Simulation summary

Compound & Space group & System & Method & Remark & Result \\
\hline
Al6 Fr1 Li2 Sb3 Te6(001) & P-4m2, No. 115 & - & r2SCAN+rVV10 & - & semilocal ionisation energy 1.74 eV; semilocal electron affinity 0.31 eV \\
Mg2Pt5 & Ibam & (130) surface & PET-MAD, on structures that it relaxed and DFT didn't & on (130), O next to Mg, H to Pt & barrier to splitting adsorbed H2O by a learned potential, which relaxed the structures 0.60 eV; transition-state energy for splitting H2O by a learned potential, which relaxed the structures -0.40 eV \\
I3 In1 Sn1 & R-3, No. 148 & - & HSE06+D3 & - & formation energy -0.44 eV per atom \\
Ni2 Th1 Y2 & C2/m, No. 12 & hydrogen interstitial & DFT-r2SCAN & - & binding energy of one added H atom 1.07 eV; volume that one added H atom takes up 1.4 Å³; change of the cell's net moment with one H atom added -0.86 μB \\